With r2SCAN+rVV10//rev-vdW-DF2, we obtain for the reaction SiF2(CH3)2* → SiF2CH3* + CH3* on Ru(0001) (remark: not checked against measurements) an energy of reaction with all species adsorbed separately of -1.01 eV.